First-principles data

At the r2SCAN+rVV10+SOC level, selenium disulfide (space group C2, #5) (C2 site ordering, fraction of unlike pairs = 33%) (remark: doubtful: it includes the strain energy of another functional's geometry) shows a ΔE relative to the C2 ordered structure (67% unlike pairs) of -10.47 meV atom⁻¹. At the PBE level, HfZrS2Se2 (space group P1) (P1 order with 50% unlike pairs) (remark: doubtful: it includes the strain energy of another functional's geometry) shows a ΔE relative to the C2 ordered structure (67% unlike pairs) of 0.201 meV atom⁻¹. According to MS2, SnGe2O6 (space group C2) (P1 order with 33% unlike pairs) (remark: doubtful: it includes the strain energy of another functional's geometry) has a ΔE relative to the C2 ordered structure (67% unlike pairs) of 8.875 meV atom⁻¹. According to rVV10, GeS2Se2Si (space group P1, #1) (P1 site ordering, fraction of unlike pairs = 58%) (remark: doubtful: it includes the strain energy of another functional's geometry) has a ΔE relative to the C2 ordered structure (67% unlike pairs) of 1.005 meV atom⁻¹.